Computed values

r2SCAN predicts that Ca2P3Pd4 in I-4m2, no. 119 has an average Ca Bader charge of 1.45 e, an average Pd Bader charge of -0.33 e and an average P Bader charge of -0.52 e. r2SCAN gives As4Bi6MgO20 in P-1, no. 2 an average Bi Bader charge of 2.03 e, an average Mg Bader charge of 1.79 e, an average As Bader charge of 2.80 e and an average O Bader charge of -1.26 e. r2SCAN+U gives AmCu2La3O8 in P4mm, no. 99 an average La Bader charge of 2.11 e, an average Cu Bader charge of 0.94 e, an average Am Bader charge of 2.18 e and an average O Bader charge of -1.30 e. r2SCAN gives Ti2CoPdCu2Al2 in P-4m2 an average Ti Bader charge of 1.38 e, an average Co Bader charge of -1.55 e, an average Pd Bader charge of -1.90 e, an average Cu Bader charge of -1.04 e and an average Al Bader charge of 1.39 e. r2SCAN+rVV10 gives C13H12ClNO in P2_1, no. 4 an average C Bader charge of 0.06 e, an average H Bader charge of 0.21 e, an average O Bader charge of -1.23 e, an average N Bader charge of -1.36 e and an average Cl Bader charge of -0.77 e. r2SCAN predicts that ytterbium(II) fluoride (YbF2) in P4_2/mnm, no. 136 has an average Yb Bader charge of 1.74 e and an average F Bader charge of -0.87 e. r2SCAN+U gives CrVO3 in R-3 an average Cr Bader charge of 1.86 e, an average V Bader charge of 1.95 e and an average O Bader charge of -1.27 e. r2SCAN gives CsNpO6Pb in Imma, no. 74 an average Cs Bader charge of 0.92 e, an average Pb Bader charge of 2.19 e, an average Np Bader charge of 2.96 e and an average O Bader charge of -1.01 e. r2SCAN predicts that Ti5Sb8 in I4122 has an average Ti Bader charge of 1.25 e and an average Sb Bader charge of -0.78 e. r2SCAN+rVV10 gives ordered Cd0.8Zn0.2Te in R3m, no. 160 an average Cd Bader charge of 0.60 e, an average Zn Bader charge of 0.63 e and an average Te Bader charge of -0.61 e. r2SCAN gives Cu7Ni4Rh in P-1, no. 2 an average Ni Bader charge of 0.00 e, an average Rh Bader charge of -0.39 e and an average Cu Bader charge of 0.06 e. r2SCAN gives monoclinic RbH2PO4 in P21/m an average Rb Bader charge of 0.91 e, an average H Bader charge of 0.67 e, an average P Bader charge of 3.88 e and an average O Bader charge of -1.53 e. r2SCAN predicts that Ag3FO in C2/m, no. 12 has an average Ag Bader charge of 0.57 e, an average O Bader charge of -0.99 e and an average F Bader charge of -0.73 e. r2SCAN predicts that Ag2IrZn8 in Immm, no. 71 has an average Ir Bader charge of -1.13 e, an average Ag Bader charge of -0.46 e and an average Zn Bader charge of 0.26 e. r2SCAN gives Ag2Ba2CoO2Se2 in I4/mmm, no. 139 an average Ag Bader charge of 0.25 e, an average Ba Bader charge of 1.47 e, an average Co Bader charge of 1.18 e, an average O Bader charge of -1.35 e and an average Se Bader charge of -0.96 e. r2SCAN+rVV10 gives K4La3ScTe8 in R-3m an average K Bader charge of 0.79 e, an average La Bader charge of 1.75 e, an average Sc Bader charge of 1.75 e and an average Te Bader charge of -1.27 e. r2SCAN predicts that Ca3LaP3 in P213 has an average Ca Bader charge of 1.41 e, an average La Bader charge of 1.61 e and an average P Bader charge of -1.95 e. r2SCAN predicts that CoGaLaN in P4/nmm, no. 129 has an average La Bader charge of 1.75 e, an average Co Bader charge of -0.27 e, an average Ga Bader charge of 0.09 e and an average N Bader charge of -1.57 e. r2SCAN predicts that La9MgIn2 in P4/mmm has an average La Bader charge of 0.45 e, an average Mg Bader charge of -0.62 e and an average In Bader charge of -1.71 e. r2SCAN predicts that Ag3InZr in Cmcm, no. 63 has an average Zr Bader charge of 1.50 e, an average Ag Bader charge of -0.51 e and an average In Bader charge of 0.03 e. r2SCAN+rVV10 gives MoSe4Te4W3 in P-6m2, no. 187 an average W Bader charge of 0.86 e, an average Mo Bader charge of 1.10 e, an average Te Bader charge of -0.33 e and an average Se Bader charge of -0.59 e. r2SCAN gives P4Ru4Zr3 in Immm, no. 71 an average Zr Bader charge of 1.66 e, an average Ru Bader charge of -0.34 e and an average P Bader charge of -0.90 e. r2SCAN+rVV10 predicts that Br3ClH2Y2 in P3m1, no. 156 has an average Y Bader charge of 2.02 e, an average H Bader charge of -0.64 e, an average Br Bader charge of -0.68 e and an average Cl Bader charge of -0.74 e. r2SCAN predicts that CdO10Pa4 in I4/m, no. 87 has an average Cd Bader charge of 1.41 e, an average Pa Bader charge of 2.85 e and an average O Bader charge of -1.28 e. r2SCAN predicts that GaSnZr6 in Pm-3, no. 200 has an average Zr Bader charge of 0.55 e, an average Ga Bader charge of -1.59 e and an average Sn Bader charge of -1.71 e. r2SCAN+rVV10 gives C15H17NO2S in P2_1, no. 4 an average C Bader charge of -0.02 e, an average H Bader charge of 0.08 e, an average O Bader charge of -1.40 e, an average N Bader charge of -1.42 e and an average S Bader charge of 3.19 e. r2SCAN gives Cu2IrS4 in Imma, no. 74 an average Cu Bader charge of 0.69 e, an average Ir Bader charge of 0.70 e and an average S Bader charge of -0.52 e. r2SCAN predicts that HfNi3 in R-3m, no. 166 has an average Hf Bader charge of 1.63 e and an average Ni Bader charge of -0.54 e. r2SCAN+rVV10 gives C8H16Ag2N8Pt in P-1, no. 2 an average Ag Bader charge of 0.48 e, an average Pt Bader charge of 0.67 e, an average C Bader charge of 0.55 e, an average N Bader charge of -1.27 e and an average H Bader charge of 0.26 e. r2SCAN+U predicts that cerium pentaphosphate (CeP5O14) in Pmna, no. 53 has an average Ce Bader charge of 2.41 e, an average P Bader charge of 3.88 e and an average O Bader charge of -1.56 e. r2SCAN predicts that cuprous sulfide (Cu2S) in Imm2, no. 44 has an average Cu Bader charge of 0.44 e and an average S Bader charge of -0.88 e. r2SCAN+U predicts that Bi2CoO6Rh in P2_1/c, no. 14 has an average Bi Bader charge of 1.99 e, an average Co Bader charge of 1.42 e, an average Rh Bader charge of 1.50 e and an average O Bader charge of -1.15 e.